Calculated properties

Formula & Case & Functional & Remark & Average reaction energy from zero to this coverage [eV] \\
\hline
F-adsorbed Cu(111) (θ = 1.5 F/nm², initially adsorbate-free surface) & reaction HF(g) → F(surface) + 1/2 H2(g), cell area 0.66 nm² & r2SCAN+rVV10 & this method missed its lab check & -0.38 \\
initially bare Si0.5Ge0.5(100), with buckled dimers (p(2×2)), after adsorbing 13.1 F per nm² & reaction F(g) → F(surface), cell area 1.23 nm² & r2SCAN+rVV10 & this method missed its lab check on metals; a rebuilt layer, which a real surface needn't reach; one random arrangement of the alloy & -5.27 \\